DFT results

transition-state theory on r²SCAN+rVV10 run on bare W(110), reaction [S]* + HfCp2Me2 → Me* + [S]Hf(C5H5)2Me* (HfCp2Me2 = bis(cyclopentadienyl)dimethylhafnium) at a full inhibitor layer of butanethiol (bound by BuSH → C4H9* + S* + ½ H2; 2.7 per nm²), 1.48 nm² cell, gas at 10 Pa (remark: not checked against measurements; from a constrained structure, not a true saddle; with estimated vibrations) finished: Arrhenius activation energy of the reaction from the adsorbed state (250 °C) = 1.53 eV, log10 of the prefactor of the reaction from the adsorbed state in s⁻¹ (250 °C) = 10.0, log10 of the rate constant of the reaction from the adsorbed state in s⁻¹ (250 °C) = -4.8, log10 of the reverse rate constant in s⁻¹ (250 °C) = 10.5, log10 of the forward rate per site in s⁻¹, ignoring the reverse reaction (250 °C) = -12.1
transition-state theory on r²SCAN+rVV10 run on a-InGaZnO4 with a surface OH coverage of 6.9 per nm², reaction O-H* + Hf(NMe2)4 → O-Hf(NMe2)3* + HNMe2 (Hf(NMe2)4 = tetrakis(dimethylamido)hafnium) at a full inhibitor layer of (dimethylamino)trimethylsilane (bound by SiMe3(NMe2) + H* → SiC3H9* + C2H7N; 3.4 per nm²), supercell area 1.16 nm², p_gas = 10 Pa (remark: not checked against measurements; a surface atom is drawn up, over an unknown barrier; an unconfirmed saddle; one patch of a glass that a learned potential made; the slab has a lower form; with estimated vibrations) finished: Arrhenius activation energy of the reaction from the adsorbed state (250 °C) = 2.38 eV, log10 of the prefactor of the reaction from the adsorbed state in s⁻¹ (250 °C) = 9.6, log10 of the rate constant of the reaction from the adsorbed state in s⁻¹ (250 °C) = -13.4, log10 of the reverse rate constant in s⁻¹ (250 °C) = 3.9, log10 of the reaction probability per collision (250 °C) = -27.7
RPBE-D3//r²SCAN+rVV10 run on H2O(ads) on surface-fluorinated α-phase Al2O3(0001) with 15.3 bridging F per 100 Å², adsorbed as the whole molecule, 0.73 per square nanometre (remark: not checked against measurements) finished: adsorption energy (negative if bound) = -0.11 eV
PBEsol ΔSCF on r²SCAN+rVV10 geometries run on gaseous (tert-butylimido)tris(ethylmethylamido)tantalum (Ta(NtBu)(NEtMe)3), Ta atom (bonded to 4 N), molecule in vacuo (remark: its lab check passed, but lacked some of these elements; less sure for a transition metal in a compound) finished: core-level Ta 4f7/2 binding-energy shift (relative to Ta bonded to 5 Cl in gaseous TaCl5) = -4.70 eV